Calculated properties

crystal, space group, expt., theory, remark, result
YAlSe3, Pm, -, G0W0 from r2SCAN (with r2SCAN's spin-orbit coupling added), -, computed spin-orbit-corrected G0W0 minimum direct gap 3.03 eV; smallest vertical gap minus band gap by single-shot GW including spin-orbit effects 0.02 eV
CaMnFeGe2, I-4m2, -, r²SCAN, -, mean E_vac for a set of vacancies 1.65 eV
LiNO2·H2O, P21/c, LiNO2(H2O) (phase not stated): density = 1.615 g/cm³ (273 K), r2SCAN+D4, -, crystal density 1.69 g cm⁻³; decomposition energy ΔEd (compound minus competing phases) 75 meV per atom
CaMgPd(101) surface, Pnma, -, RPBE, -, energy of oxygen adsorption with the revised Perdew–Burke–Ernzerhof (RPBE) functional -1.96 eV; CO adsorption energy (RPBE) -0.87 eV; RPBE-calculated ΔE_ads(O) − ΔE_ads(CO) -1.09 eV
Hf3Ni4As4, Immm, -, r²SCAN, -, crystal density 10.84 g cm⁻³; decomposition energy ΔEd (compound minus competing phases) 73 meV per atom; cohesion energy 5.19 eV per atom; DOS at the Fermi level 0.40 per eV per atom
La4Bi3Te, I4/mmm, -, r2SCAN+rVV10, -, bulk modulus B0 55 GPa
SrCa(O2)2, C2, -, HSE06, -, computed band-gap energy 5.1 eV
YbIrSb, Pnma, -, r²SCAN, the magnetic order is undecided, magnetization M 0.1 μB/atom